* Ru2CoAl4 (space group R-3m): r²SCAN atomic volume 14.1 Å3/atom
* TiVPb2S8 (space group P-3m1): HSE06+D3(BJ) net magnetization 0.08 Bohr magnetons per atom
* VMnIrRh (space group Pmmm): GGA-PBEsol (remark: doubtful) formation enthalpy -0.37 eV/atom
* Hf3Rh2PdAl3 (space group P-62m): PET-OMat-S (machine-learned potential) (remark: without LO-TO splitting) ω_max(Γ) 316 cm-1
* In5Br4I (space group C2/m), [001]–[010] shear strain: +1.2%: HSE theoretical lowest direct bandgap 1.788 eV
* MgZrIrAl (space group F-43m): MACE-MPA-0 (machine-learned potential) (remark: without LO-TO splitting) ω_max(Γ) 354 cm-1
* La2Pt8NiPd (space group P63/mmc): GGA-PBEsol bulk elastic modulus 195 GPa
* La3FeO6 (space group Cmc21): PBE+U theoretical k-mesh bandgap (can be wider than the actual bandgap, values under 0.1 eV given as 0) 2.93 eV